DFT results

single Ag interstitial in H-free a-SiOC containing 9% C, charge state q = +1, electron chemical potential at midgap, average over the cells' most stable sites / r²SCAN+rVV10 on r²SCAN geometries (remark: not checked against measurements; the glass is a bond-switching model) / solution energy (against bulk Ag) 1.69 eV / solution energy (against a free Ag atom) -1.48 eV
TiSi [Pnma], Ag on Si's site, rich limits set by the pure elements or spontaneous vacancies, ignoring other compounds / optB86b-vdW on r²SCAN geometries (remark: not checked against measurements) / solution energy (Ti-rich, Ag from bulk Ag) 0.88 eV / solution energy (Si-rich, Ag from bulk Ag) 2.42 eV
ScAl [Pm-3m], Mn on Sc's site, rich limits set by the pure elements or spontaneous vacancies, ignoring other compounds / RPBE on r²SCAN geometries (remark: not checked against measurements) / solution energy (Sc-rich, Mn from bulk Mn) 0.84 eV / solution energy (Al-rich, Mn from bulk Mn) -0.02 eV
Al3Ti [I4/mmm, no. 139], K-for-Ti substitution / PBEsol on r²SCAN geometries (remark: not checked against measurements) / solution energy (against bulk K and bulk Ti) 5.02 eV
interstitially incorporated Ir in amorphous GeSe, charge state q = +1, electron chemical potential at midgap, average over the cells' most stable sites / r²SCAN+rVV10 on r²SCAN geometries (remark: not checked against measurements; a learned potential made the glass) / solution energy (against bulk Ir) -0.67 eV / solution energy (against a free Ir atom) -8.25 eV
interstitially incorporated Ni in amorphous Nb₂O₅, charge state q = +2, electron chemical potential at midgap, average over the cells' most stable sites / DFT (r2SCAN) (remark: not checked against measurements; a learned potential made the glass) / solution energy (against bulk Ni) -1.51 eV / solution energy (against a free Ni atom) -6.10 eV
NbB2 [P6/mmm], F trapped at a vacancy of Nb, F next to 1 B, host B displaced off the lattice sites, including the vacancy's formation, F taken from HF with release of H2, removed Nb referred to the pure element / RPBE on rescaled r²SCAN geometries (remark: not checked against measurements; the real crystal is probably full of vacancies, unlike this ideal one) / solution energy (without zero-point energy) 4.47 eV / solution energy (with zero-point energy from r2SCAN) 4.46 eV
ZrO₂ glass, one triplet O2 molecule, min.-energy site, 1 cell, d(center–nearest atom) = 2.26 Å in pristine glass, min. contact d(O···O) = 2.31 Å / r²SCAN+rVV10 (remark: not checked against measurements; a learned potential made the glass; the search can miss sites where the gas takes an electron or reacts) / solution energy (from the free gas, negative if bound) 0.59 eV / zero-point correction to the solution energy 0.06 eV
Al₃Ru₂ [No. 139], lanthanum atom occupying an aluminum lattice site (LaAl), most favorable crystallographically distinct site, rich conditions limited only by the pure elements or spontaneous vacancies, no other intermetallics or compounds included / DFT (r2SCAN) (remark: not checked against measurements) / solution energy (Ru-rich, La from bulk La) 2.24 eV / solution energy (Al-rich, La from bulk La) 3.52 eV
interstitially incorporated Hf in amorphous Ir₄₅Ta₅₅, initially placed in the largest voids and relaxed, averaged over sites / PBEsol on r²SCAN geometries (remark: not checked against measurements; a learned potential made the glass) / solution energy (against bulk Hf) 0.20 eV / solution energy at the easiest hop's saddle (against bulk Hf) 1.56 eV
Ta₄N₅ [No. 87], zirconium atom occupying a tantalum lattice site (ZrTa) / RPBE on r²SCAN geometries (remark: not checked against measurements) / solution energy (against bulk Zr and bulk Ta) -1.20 eV
interstitially incorporated Co in amorphous Ge₂As₃Se₅, charge state q = +2, electron chemical potential at midgap, average over the cells' most stable sites / DD-PBE0 on r²SCAN geometries (remark: not checked against measurements; a learned potential made the glass; the guest binds to a flaw of the glass in some cells) / solution energy (against a free Co atom) -3.33 eV
NbC [No. 225], fluorine interstitial (Fᵢ), energetically most favorable site, gaseous F₂ as the F reservoir / r²SCAN+rVV10 on rescaled r²SCAN geometries (remark: not checked against measurements; the defect's cell may have distorted, which slightly raises its energy) / solution energy (without zero-point energy) 1.25 eV / solution energy (with zero-point energy from r2SCAN) 1.27 eV
RuSi [Pm-3m], Fe on Ru's site / RPBE on r²SCAN geometries (remark: not checked against measurements) / solution energy (against bulk Fe and bulk Ru) 0.70 eV
NiSi₂ [No. 225], copper atom occupying a nickel lattice site (CuNi) / PBEsol on r²SCAN geometries (remark: not checked against measurements) / solution energy (against bulk Cu and bulk Ni) 1.90 eV
AlV₂C [No. 194], rhenium interstitial (Reᵢ) / DFT (r2SCAN) (remark: not checked against measurements) / solution energy (against bulk Re) 4.12 eV
Au [No. 225], substitutional rhodium (RhAu) / DFT (r2SCAN) (remark: not checked against measurements) / solution energy (against bulk Rh) 0.36 eV
Mo₃Si [No. 223], antimony atom occupying a molybdenum lattice site (SbMo) / DFT (r2SCAN) (remark: not checked against measurements) / solution energy (against bulk Sb and bulk Mo) 3.69 eV
interstitially incorporated B in amorphous Ni₅₀Ta₅₀, initially placed in the largest voids and relaxed, averaged over sites / PBEsol on r²SCAN geometries (remark: not checked against measurements; a learned potential made the glass) / solution energy (against bulk B) -0.98 eV / solution energy at the easiest hop's saddle (against bulk B) 0.12 eV
Na₂Si₂O₅ glass, one N2 molecule, most favorable site in one cell, center to nearest glass atom 2.85 Å before insertion, shortest contact after insertion 2.45 Å for N–Na / r²SCAN+rVV10 (remark: not checked against measurements; a learned potential made the glass) / solution energy (from the free gas, negative if bound) -0.19 eV / zero-point correction to the solution energy 0.05 eV
Al₂Pt [No. 225], yttrium atom occupying a platinum lattice site (YPt), rich limits from the elemental reference phases or the onset of spontaneous vacancy formation, neglecting secondary compound phases / optB86b-vdW on r²SCAN geometries (remark: not checked against measurements) / solution energy (Pt-rich, Y from bulk Y) 3.31 eV / solution energy (Al-rich, Y from bulk Y) 0.66 eV
an extra Ge atom in amorphous TaC, relaxed from the largest voids, mean over sites / RPBE on r²SCAN geometries (remark: not checked against measurements; a learned potential made the glass; an estimate, as the glass settled further at some sites; the glass settled further at some sites) / solution energy (against bulk Ge) 0.94 eV
HfB₂ [No. 191], O at a vacancy trap on the Hf sublattice, O coordinated by 1 B, vacancy formation energy included, O from H₂O releasing H₂, removed Hf referenced to elemental Hf / DFT (r2SCAN) (remark: not checked against measurements) / solution energy (without zero-point energy) 7.28 eV / solution energy (with zero-point energy) 7.07 eV
As₂Se₃ glass, one triplet O2 molecule, most favorable site in one cell, center to nearest glass atom 3.28 Å before insertion, shortest contact after insertion 3.31 Å for O–Se / rev-vdW-DF2 on r²SCAN+rVV10 geometries (remark: not checked against measurements; a learned potential made the glass; the search can miss sites where the gas takes an electron or reacts) / solution energy (from the free gas, negative if bound) -0.22 eV
TiSi₂ [No. 63], N at a vacancy trap on the Si sublattice, minimum-energy V_Si site, N neighbors: 3 Si + 2 Ti, incl. E_f(V_Si), μ_N from NH₃ consumed and H₂ formed, μ_Si from elemental Si / PBEsol on rescaled r²SCAN geometries (remark: not checked against measurements) / solution energy (without zero-point energy) 2.70 eV / solution energy (with zero-point energy from r2SCAN) 2.30 eV
Os [No. 194], nitrogen interstitial (Nᵢ), N absorbed from N₂ gas into its preferred site, coordinated to 4 Os / r²SCAN+rVV10 on rescaled r²SCAN geometries (remark: the same calculation in r2SCAN missed its lab check on heats of solution) / solution energy (without zero-point energy) 3.20 eV / solution energy (with zero-point energy from r2SCAN) 3.27 eV
RhSi [No. 62], calcium atom occupying a silicon lattice site (CaSi), rich limits from the elemental reference phases or the onset of spontaneous vacancy formation, neglecting secondary compound phases / PBEsol on r²SCAN geometries (remark: not checked against measurements) / solution energy (Rh-rich, Ca from bulk Ca) 1.09 eV / solution energy (Si-rich, Ca from bulk Ca) 2.86 eV
GeO₂ glass, one N2 molecule, most favorable site in one cell, center to nearest glass atom 2.77 Å before insertion, shortest contact after insertion 2.85 Å for N–O / r²SCAN on r²SCAN+rVV10 geometries (remark: not checked against measurements; a learned potential made the glass) / solution energy (from the free gas, negative if bound) 0.01 eV
AlTa₂C [No. 194], germanium atom occupying an aluminum lattice site (GeAl) / RPBE on r²SCAN geometries (remark: not checked against measurements) / solution energy (against bulk Ge and bulk Al) 0.39 eV
ZrSi2 [Cmcm], Sc on Si's site, the lowest of the inequivalent sites, rich limits set by the pure elements or spontaneous vacancies, ignoring other compounds / RPBE on r²SCAN geometries (remark: not checked against measurements) / solution energy (Zr-rich, Sc from bulk Sc) -0.02 eV / solution energy (Si-rich, Sc from bulk Sc) 0.81 eV
Mo2C [Pbcn], Fe on C's site, rich limits set by the pure elements or spontaneous vacancies, ignoring other compounds / DFT (r2SCAN) (remark: not checked against measurements) / solution energy (Mo-rich, Fe from bulk Fe) 3.90 eV / solution energy (C-rich, Fe from bulk Fe) 4.40 eV
WSi₂ [No. 139], S at a vacancy trap on the Si sublattice, 5 W and 9 Si around the S atom, energy to form the vacancy counted, S₂ gas as the S source, removed Si placed in a pure Si reservoir / RPBE on rescaled r²SCAN geometries (remark: not checked against measurements; vacancy energies converge slowly with the cell's size in this crystal) / solution energy (without zero-point energy) 1.65 eV / solution energy (with zero-point energy from r2SCAN) 1.69 eV